Simulation summary

With HSE06 ΔSCF on r2SCAN+rVV10 geometries, we obtain for a C atom (in C4H11O3Si; bonded to 2 H, O and C; one of 2 alike) of the adsorbed product of the step O-Si(OEt)3* + H2O → O-Si(OH)(OEt)2* + EtOH (earlier: Si(OEt)4 binds at O-H and loses OEt as EtOH) on hydroxylated monoclinic HfO2(-111) surface (2.3 terminal OH/nm², 2.3 bridging OH/nm²) (adsorbate coverage of 0.76 per nm²) (remark: its lab check passed, but had no case like this; the product may have lower forms) a core-level C 1s binding energy (from the vacuum level of the adsorbate-free surface, calibrated to one measured line) of 291.28 eV.
With r2SCAN ΔSCF on r2SCAN+rVV10 geometries, we obtain for a C atom (bonded to H, 2 C and Mg; one of 2 alike) of intact adsorbed Mg(EtCp)2 on hydroxylated α-Al2O3(0001) surface with 15.3 bridging OH groups per nm² (adsorbate coverage of 0.73 per nm²) (remark: its lab check passed, but had no case like this; partly dissociated, with a bond stretched by over 18%) a core-level C 1s binding energy (from the vacuum level of the adsorbate-free surface, calibrated to one measured line) of 286.46 eV.
With HSE06 ΔSCF on r2SCAN+rVV10 geometries, we obtain for a C atom (bonded to H, N and C; one of 2 alike) of intact adsorbed pyridine on fluorine-passivated Si(111) surface with one F per outermost Si atom (adsorbate coverage of 0.87 per nm²) (remark: an idealized termination; less sure, as electrons probably drifted into a level that the hole pulls down) a core-level C 1s binding energy (from the vacuum level of the adsorbate-free surface, calibrated to one measured line) of 292.64 eV.
With HSE06 ΔSCF on r2SCAN+rVV10 geometries, we obtain for a C atom (in C3H8N; bonded to 2 H, C and N) of the adsorbed product of the step Hf(NEtMe)4 → Hf(NEtMe)3* + NEtMe* on clean (0001) surface of α-quartz SiO2, reconstructed into siloxane bridges (adsorbate coverage of 0.70 per nm²) (remark: its lab check passed, but had no case like this; the product may have lower forms) a core-level C 1s binding energy (from the vacuum level of the adsorbate-free surface, calibrated to one measured line) of 291.70 eV.
With HSE06 ΔSCF on r2SCAN+rVV10 geometries, we obtain for a C atom (bonded to O, and to O and Zn of the surface) of intact adsorbed CO on hydroxylated wurtzite ZnO(0001), with 5.6 bridging OH per nm² (coverage 0.92 per nm²) (remark: the slab has an unscreened polarization field; the slab's own field lowers the top's lines by roughly 0.2 eV against the substrate's; a bond of the surface opens) a core-level C 1s binding energy (from the vacuum level of the adsorbate-free surface, calibrated to one measured line) of 290.13 eV.
With PBEsol ΔSCF on r2SCAN+rVV10 geometries, we obtain for a C atom (bonded to 3 H and Si; one of 3 alike) of intact adsorbed SiMe3(OMe) on ZrO2(-111) (monoclinic, hydroxylated, bridging OH at 4.5 nm⁻²) (adsorbate coverage of 0.75 per nm²) (remark: its lab check passed, but had no case like this; a bond of the surface opens) a core-level C 1s binding energy (from the vacuum level of the adsorbate-free surface, calibrated to one measured line) of 289.57 eV.
Calculations on a C atom (in C2H5; bonded to 3 H and C) of reacted ZnEt2 (split into C2H6OZn (with OH from the slab, on O) and C2H5 (on Ge)) on (OH + H)/Ge(100)-(2×1) (one pair per dimer, all OH on one side of the row) (adsorbate coverage of 0.78 per nm²) with HSE06 ΔSCF on r2SCAN+rVV10 geometries (remark: its lab check passed, but had no case like this; other products may be lower) yield a core-level C 1s binding energy (from the vacuum level of the adsorbate-free surface, calibrated to one measured line) of 289.21 eV.
With PBEsol ΔSCF on r2SCAN+rVV10 geometries, we obtain for a C atom (in C5H2F6O2; bonded to H and 2 C) of reacted hexafluoroacetylacetone (enol) (inserted into a surface Ge-Si bond) on (100) surface of Si0.5Ge0.5 with each dimer capped by OH at silicon and H at germanium, the groups alternating sides along the row (adsorbate coverage of 0.82 per nm²) (remark: its lab check passed, but had no case like this; one random arrangement of the alloy; other products may be lower) a core-level C 1s binding energy (from the vacuum level of the adsorbate-free surface, calibrated to one measured line) of 289.01 eV.